gaseous Ta(tBu)Cl4, name: (tert-butyl)tetrachlorotantalum by ωB97X-D3(BJ) -> ZPE 3.468 eV
bare α-Al2O3(0001), surface O atom (bonded to 5 Al; 2.2 Å below the adsorbate-free surface's top heavy atom; one of 3 alike) beside reacted Cl2 (split into Cl (on O) and Cl (on Al)), coverage 0.73 per nm² by PBEsol ΔSCF on r2SCAN+rVV10 geometries (remark: its lab check passed, but had no case like this; other products may be lower) -> O 1s binding energy (referenced to the vacuum level of the adsorbate-free surface, calibrated to one measured line) 535.89 eV, O 1s binding energy shift relative to the substrate peak 0.43 eV
slab model of the orthorhombic Pbcn Hf$_{0.5}$Zr$_{0.5}$O$_{2}$ (101) surface (free-standing, 8 cation layers), Miller indices referred to a 4.9 × 5.7 × 5.2 Å cell, alternating Hf and Zr planes, clean surface by r2SCAN+rVV10 (remark: the same calculation in HSE06 missed its lab check; it may have no barrier to the lower form; only metastable; the k-mesh can miss a band edge) -> IP (bulk VBM, higher-vacuum-level side) 7.21 eV, IE from the bulk valence band edge (lower-E$_{vac}$ face) 6.29 eV
zincblende boron phosphide [F-43m, no. 216], Ga-on-B substitution (Ga$_{B}$), charge state 0, 1×10²⁰ defects per cm³ by r2SCAN + T-matrix and Boltzmann transport (remark: this method missed its lab check) -> average phonon-defect scattering rate at 1.5 THz due to force-constant changes only 0.017 ns⁻¹, average phonon-defect scattering rate at 2 THz due to force-constant changes only 0.056 ns⁻¹, average phonon-defect scattering rate at 3 THz due to force-constant changes only 0.30 ns⁻¹, average phonon-defect scattering rate at 4 THz due to force-constant changes only 1.1 ns⁻¹, average phonon-defect scattering rate at 6 THz due to force-constant changes only 13 ns⁻¹, average phonon-defect scattering rate at 8 THz due to force-constant changes only 85 ns⁻¹
4H-silicon carbide, C–Ti defect pair (C$_{Si}$–Ti$_{Si}$), 4H polytype, charge 0, C1 symmetry, local vibrational mode: the highest of 5 found about its light atoms, mostly of atoms other than the defect's C, in a phonon gap by PBEsol at r2SCAN's lattice (remark: its lab check passed, but had no case like this; the defect has a further local mode, which wasn't calculated) -> harmonic wavenumber 720 cm⁻¹
CoSi2, open step along [11-2] on the (111) surface, fluorite structure, unreconstructed, terrace ending in a whole Si-Co-Si layer, one layer high, from the vicinal (132) surface with terraces 7.5 Å wide, second lowest-energy edge termination in PBEsol at midway chemical potentials, whose least coordinated atom is Si with 5 neighbours, stoichiometric, for the Co atom with 7 neighbours within 2.76 Å by PBEsol -> displacement u$_{⊥}$ from the bulk lattice site (normal to the vicinal plane, positive outwards) 0.06 Å, mean signed deviation of bond lengths from their bulk values 0.1 %, ε$_{d}$ − E$_{F}$ (occupied states only) -2.16 eV
diamond cubic silicon [Fd-3m, no. 227], substitutional Mn impurity (Mn$_{Si}$), spin-polarized, total moment 3 μB at charge state 0 and 4 μB at charge state -1 by DD-r2SCAN (remark: may be a broken-symmetry spin state) -> generalized coordinate change ΔQ, charge states 0/-1 1.50 amu^½ Å, largest single-atom relaxation between charge states 0 and -1 0.09 Å
dried amorphous SiO$_{2}$ surface with strained, exposed Si and a free OH density of 1.4 nm⁻², O atom (bonded to C, and to Si of the surface) of intact adsorbed HCOOH, adsorbed at a surface density of 0.69 × 10¹⁴ per cm² by r2SCAN+rVV10 (remark: one small patch, and a learned potential made the glass; the surface is metastable, as it has a lower form; at best metastable, as a reacted form is lower) -> O–C bond length 1.24 Å, oxygen–silicon bond distance to the surface 1.87 Å, height along the surface normal, measured from the adsorbate-free slab's topmost heavy atom 0.2 Å
a single Mo adatom at a close-packed step, with Zn in every second site of its edge, of Mo(110) by transition-state theory on PBEsol with r2SCAN+rVV10's prefactor (remark: the same calculation in r2SCAN+rVV10 missed its lab check on barriers; the adatom is metastable, as it's lower once it enters or rearranges the surface; the added element's arrangement is assumed; the prefactor is assumed, and may be tenfold off) -> single-path rate of adatom descent at the step via atomic exchange at 25 °C 2900 s⁻¹, single-path rate of adatom descent at the step via atomic exchange at 100 °C 170000 s⁻¹, single-path rate of adatom descent at the step via atomic exchange at 250 °C 1.8e+07 s⁻¹, single-path rate of adatom descent at the step via atomic exchange at 400 °C 2.4e+08 s⁻¹
one Al interstitial in phosphorus-doped silica glass with one P per eight Si, q = 0, cell-to-cell mean by r2SCAN (remark: the glass is a bond-switching model; a saddle is unconfirmed) -> Bader charge on the aluminum (Al) atom at the migration transition state 0.99 e, total spin moment at the transition state (TS) of the hop 1 μB, d$_{min}$(Al–X), X = any atom, migration saddle point 2.09 Å, distortion energy of the amorphous matrix at the saddle point for migration 3.99 eV
cubic diamond (carbon), Al–As defect pair (Al$_{C}$–As$_{C}$), most stable geometry for each charge state by DD-r2SCAN (remark: the pair may not be bound) -> double donor level (+1/+2) above E$_{v}$ 0.60 eV, pressure dependence of the (+2/+1) level above E$_{V}$, d(E$_{T}$ − E$_{V}$)/dP 8 meV/GPa, pressure coefficient of the energy separation from the (+2/+1) level up to the CBM -3 meV/GPa
first transition state in the aqueous cleavage of the Ge-O bond of Ge(OH)3-OGe(OH)3 (a cluster model of GeO2) by acetic acid, 3 further explicit waters, etchant at 1 mol/L, associative path; at this point: Ge-O forms by ωB97M-V/SMD//B3LYP-D4 -> bond order (Wiberg) of the Ge–O linkage to the departing fragment 0.74, intrinsic atomic orbital (IAO) charge on the Ge center 1.76 e, net atomic charge of the leaving O from IAO population analysis -0.94 e, Wiberg bond order (WBO) of the forming germanium–oxygen bond 0.08
amorphous multicomponent oxide with In, Ga and Zn cations in a mole ratio of 10:1:1, O atom (bonded to 3 In and 1 Zn at 1.98 to 2.32 Å), quenched sample no. 3, free of defects by LAK on r2SCAN geometries (remark: such values missed their lab check; a learned potential made the glass) -> ¹⁷O quadrupolar coupling constant C_Q -2.63 MHz
polar orthorhombic ZrO$_{2}$ (space group 29) with cation-site Mn at 6.25% and compensating O vacancies on 3.12% of the O sublattice, mechanically free, single SQS configuration Zr$_{30}$Mn$_{2}$O$_{62}$, uniform polarization flip, spacer layers turn polar and polar layers turn into spacers by r2SCAN (remark: the same calculation in r2SCAN+rVV10 missed its lab check; real films switch at far lower fields) -> E$_{c}$ (intrinsic, max. path slope, forward) 7.8 MV/cm, homogeneous-switching coercive field from the path's steepest slope, backward 3.2 MV/cm
gas-phase EI fragmentation AlBr$_{3}$(CO) + e⁻ → [AlBr$_{2}$(CO)]⁺ + Br + 2e⁻ by r2SCAN-D4//ωB97X-D3(BJ) (remark: not checked against measurements) -> thermochemical threshold at 0 K 11.26 eV
amorphous ternary oxide containing indium and zinc in a mole ratio of 1 to 1, O atom (bonded to 3 In and 1 Zn; 2.55 Å from the defect) at interstitial H (charge -1; as H on metal; nearest metals Zn at 1.7 Å, In at 1.8 Å, Zn at 2.5 Å, In at 2.8 Å and Zn at 3.3 Å) by LAK on r2SCAN geometries (remark: such values missed their lab check; a learned potential made the glass; usually not the lowest form at this charge) -> ¹⁷O quadrupolar coupling constant C_Q 1.63 MHz
amorphous multicomponent oxide with In, Ga and Zn cations in a mole ratio of 1:3:2, Zn atom (bonded to 4 O; 3.72 Å from the defect) at an O vacancy (charge +2; the missing O was bonded to 1 In, 1 Ga and 1 Zn; nearest metals Zn at 2.4 Å, In at 2.9 Å, Ga at 3.2 Å, Ga at 3.3 Å and Ga at 3.4 Å) by HSE06 on r2SCAN geometries (remark: such values missed their lab check; a learned potential made the glass; the sign means little, as η is near 1) -> ⁶⁷Zn quadrupole coupling constant (C_Q) -13.0 MHz
single In atom on freestanding pristine monolayer 1T-HfS$_{2}$ by r2SCAN+rVV10 (remark: this method missed its lab check; may not be converged) -> transition-state energy for penetration relative to the free atom 3.52 eV, transition-state energy of through-layer migration, bulk indium as reference 6.16 eV
Ga-substituted wurtzite Al$_{0.67}$Sc$_{0.33}$N (16.7% cation-site substitution), (0001)-oriented film at -1% biaxial strain, single Al$_{24}$Sc$_{16}$Ga$_{8}$N$_{48}$ special quasirandom structure by PBEsol (remark: the same calculation in r2SCAN+rVV10 missed its lab check) -> ε$_{∞}$,⊥ 5.58, high-frequency dielectric constant parallel to the c axis 5.86
rutile TiO$_{2}$ with 2 Ti replaced by Y and 1 oxygen vacancy in a supercell of 8 formula units, lowest-energy configuration found, (101) film coherently strained to RuO$_{2}$, space group P1 by r2SCAN+rVV10 (remark: not checked against measurements; the rutile cell is partly reconstructed) -> average Ti bond length 1.899 Å, shortest Ti–ligand distance 1.760 Å, effective number of nearest neighbors around Ti 4.9, Δr$_{max}$(Ti) from the ideal site 0.85 Å, average Y bond length 2.289 Å, shortest Y–ligand distance 2.149 Å
extra Cd atom in organosilicate glass (SiCOH), CH$_{2}$ bridge fraction 25%, midgap Fermi level by DD-PBE0 on r2SCAN geometries (remark: not checked against measurements; the glass is a bond-switching model; no lower charge was tried) -> preferred charge state 0.00 e
orthorhombic YRhSi (yttrium rhodium silicide) [Pnma, no. 62], r²SCAN geometry, b < a < c setting by r2SCAN with spin–orbit coupling -> Fermi velocity averaged over the Fermi surface 3.94 ×10⁵ m/s
gas-phase reaction SiCl2(NMe3) → SiCl2 + NMe3 by PBE0-D3(BJ) -> Si-N bond length to the leaving ligand in the reactant 2.070 Å, cumulative Wiberg-Mayer bond order of the leaving ligand to the remaining fragment 0.51, relaxed force constant (1/compliance constant) of the scissile bond 92 N/m, q$_{Bader}$(LG), reactant (LG = leaving group) 0.05 e, ΔE$_{elec}$ for dissociation into unrelaxed fragments 141 kJ mol⁻¹
gas-phase reaction Ru(C2H5)Cp(CO)2 + Si(OH)(OSiH3)3 → RuCp(OH)(CO)2 + Si(OSiH3)3(CH2CH3), second reactant: a molecular model of a lone silanol; surface modeled: silica by transition-state theory with Eckart tunneling on PBE0-D3(BJ)//ωB97X-D3(BJ) (remark: not checked against measurements) -> log10(k$_{∞}$/cm³ molecule⁻¹ s⁻¹) at 100 °C -50.7, log10(k$_{∞}$/cm³ molecule⁻¹ s⁻¹) at 200 °C -43.8, log10(k$_{∞}$/cm³ molecule⁻¹ s⁻¹) at 300 °C -39.3, log10(k$_{∞}$/cm³ molecule⁻¹ s⁻¹) at 400 °C -36.0